With DFT-HSE06, we obtain for Tb2TeS2 [Immm] a volume of 30.6 Å³ per atom. With r2SCAN+rVV10, we obtain for KAu3Ga4 [P4/mmm] a formation energy of -0.25 eV per atom. Calculations on MgBe2Se3 [Cc] with DFT-r2SCAN yield a shear modulus of 36 GPa and a Young's modulus of 91 GPa. Calculations on Li3IrIn4 [I4/mmm] with r2SCAN+rVV10 yield a magnetic moment of 0.00 μB per atom. Calculations on Ba3Hf2O7 [I4/mmm] with PBEsol, on the structure from r2SCANh yield an electronic permittivity in PBEsol of 4.55. With DFT-r2SCAN, we obtain for Ca3Ge2P4 [P2_1/c] a bulk modulus of 58 GPa. Calculations on TlSmTe2 [R-3m] with r2SCANh yield a volume of 36.0 Å³ per atom. Calculations on a (1 0 0)-oriented CuGe12Si16P3 surface [P1] with DFT-r2SCAN (remark: may be polar) yield a surface energy of 1.23 J/m². Calculations on SnGeS4 [P2/m] with vdW-DF3-opt2 yield a density of 4.16 g/cm³ and an energy above competing phases of 62 meV/atom. Calculations on Mg5SeS4 [C2/m] (temperature: 300, grain: 20) with DFT-HSE06 yield a lattice thermal conductivity in its best direction at 300 K by the Boltzmann equation in HSE06 of 6.75 W/(m K), a mean lattice thermal conductivity with one isotope of each element at 300 K by the Boltzmann equation in HSE06 of 5.46 W/(m K), a share of the heat-carrying phonons' scattering that is by four-phonon collisions at 300 K by the Boltzmann equation in HSE06 of 11.6 %, a free path beyond which half of the heat is carried at 300 K by the Boltzmann equation in HSE06 of 24.7 nm, a lattice thermal conductivity along a at 300 K by the Boltzmann equation in HSE06 of 5.12 W/(m K) and a lattice thermal conductivity along b at 300 K by the Boltzmann equation in HSE06 of 6.75 W/(m K). With DFT-r2SCAN, we obtain for SrMg5Si2 [Immm] a density of 2.40 g/cm³, an energy above competing phases of 36 meV/atom, a cohesive energy of 2.68 eV/atom and a states at Fermi level of 0.27 per eV per atom. Calculations on Mg2CdSeS2 [P3m1] with r2SCAN+rVV10 yield a volume of 19.2 Å³ per atom. Calculations on ZnGe(PO4)2 [C2/m] (element: P, hole: whole) with r2SCAN, with a whole hole yield a first inflection of the P K edge with a whole hole of 2149.8 eV, a first peak of the P K edge with a whole hole of 2152.4 eV, a cross-section at the first peak of the P K edge with a whole hole of 0.825 Mb and a tallest peak of the P K edge with a whole hole of 2152.4 eV. Calculations on MnFeCo6 [P4/mmm] with DFT-r2SCAN yield a formation energy of -0.09 eV per atom. Calculations on La4Ga6O15 [Ima2] with DFT-PBEsol yield a density of 6.02 g/cm³ and an energy above competing phases of 18 meV/atom. With Meep, on r2SCAN+rVV10, we obtain for In4PbBi3 [I4/mcm] a wire-grid extinction ratio at 193 nm of 2.9 dB and a wire-grid transmittance at 193 nm of 28 %.